Computed values

HSE06 ΔSCF on r2SCAN geometries gives a Zn atom (neighbours O at 1.93, 1.99 and 2.00 Å; H at 1.66 Å; nearest metal Zn at 2.58 Å; 1.66 Å from the defect) at an O vacancy holding one H (charge -1; as H on metal; the missing O was bonded to 1 In, 1 Ga and 1 Zn; nearest metals In at 1.7 Å, Ga at 1.8 Å, Zn at 2.1 Å, Zn at 2.8 Å and Ga at 3.1 Å) in amorphous InGaZnO4 cooled from the melt at 3 K/ps (remark: not checked against measurements; a learned potential made the glass; metals trap two of the electrons, and in HSE06 such forms are almost never as stable as charge +1; without the cell's charged background, about 0.2 eV higher per unit of positive charge) a Zn 2p core-level shift (CLS) from the mean Zn binding energy in the pristine film of 0.00 eV.